- breakdown of CH<sub>3</sub>C(C)C(CC)CHCHCC already adsorbed on ruthenium (0001) into CCCHCHCCC* and CH<sub>3</sub>CC*: rev-vdW-DF2 (remark: this method missed its lab check) activation barrier relative to the adsorbed reactant 1.08 eV
- 3-layer stack of InSe in AbbA CaaC AbbA stacking, sites lettered from the bottom, anions in capitals, in an applied vertical field D/ε0, positive upward, atoms held fixed, steps are vacuum above minus below, without the applied field's own drop: rev-vdW-DF2 (remark: not checked against measurements) ΔV at D/ε<sub>0</sub> = -2 V/nm -4482.5 mV, ΔV at D/ε<sub>0</sub> = -1 V/nm -2239.7 mV, ΔV at D/ε<sub>0</sub> = -0.4 V/nm -895.9 mV, ΔV at D/ε<sub>0</sub> = 0 V/nm 0.0 mV, ΔV at D/ε<sub>0</sub> = 0.4 V/nm 895.9 mV, ΔV at D/ε<sub>0</sub> = 1 V/nm 2239.6 mV
- gas-phase reaction BCl2(OSiH3) → BCl2 + OSiH3: ωB97M-V//PBE0-D3(BJ) (remark: not checked against measurements) bond strength as the dissociation enthalpy at T = 298 K 626.6 kJ mol⁻¹, Gibbs free energy of reaction at 298 K and 1 bar 576 kJ mol⁻¹, Gibbs free energy of reaction at 500 K and 1 bar 540 kJ mol⁻¹, Gibbs free energy of reaction at 700 K and 1 bar 504 kJ mol⁻¹
- gas-phase reaction WF3 → WF2 + F: r2SCAN-D4//PBE0-D3(BJ) (remark: the program warned about an electronic state; spin-orbit coupling is treated only roughly; a ground state's spin is unsure) ΔH<sub>r</sub>(T = 298 K) 574.6 kJ mol⁻¹
- pristine (0001) facet of α-phase Al<sub>2</sub>O<sub>3</sub>, Ru atom (bonded to 10 C, and to Al of the surface) of intact adsorbed RuCp2, coverage 0.73 per nm²: PBEsol ΔSCF on r2SCAN+rVV10 geometries (remark: not checked against measurements; less sure for a transition metal in a compound) core-level Ru 3d5/2 binding-energy shift (relative to Ru bonded to 10 C in gaseous RuCp2) 0.48 eV
- an isolated pair of neutral F and Br atoms, lowest electronic state found, relative to the separate atoms: scalar-relativistic PBE0 (remark: not checked against measurements) pair interaction energy at an interatomic distance of 0.45 Å 877.7 eV, pair interaction energy at an interatomic distance of 0.5 Å 649.5 eV, pair interaction energy at an interatomic distance of 0.6 Å 377.0 eV, pair interaction energy at an interatomic distance of 0.7 Å 223.1 eV, pair interaction energy at an interatomic distance of 0.8 Å 129.0 eV, pair interaction energy at an interatomic distance of 0.9 Å 73.12 eV
- In-Ga-Zn oxide (amorphous, 5:1:6 metal atomic ratio), Zn atom (bonded to 4 O at 1.91 to 2.14 Å), defect-free, quenched sample 4: r2SCAN with semicore states (remark: such values missed their lab check; a learned potential made the glass) ⁶⁷Zn NQCC (C_Q) 28.7 MHz
- SiOCN (amorphous, 11 at% H, model formula Si<sub>40</sub>O<sub>40</sub>N<sub>18</sub>C<sub>10</sub>H<sub>14</sub>), reaction Si-O + H2O → Si-OH + H-O of one molecule with one Si-O bond, at one 1.68 Å bond picked for a low transition state, with the attacked Si bonded to 2 O and 2 C, and the leaving O to 2 Si at an angle of 133° to the bond: r2SCAN+rVV10 (remark: the glass is a bond-switching model; the attacked bond doesn't fully break) zero-point energy (ZPE) contribution to the transition state energy, referenced to the isolated molecule and the empty glass 0.01 eV, ΔE<sub>ZPE</sub> for the reaction (starting from the free gas and the empty glass) 0.11 eV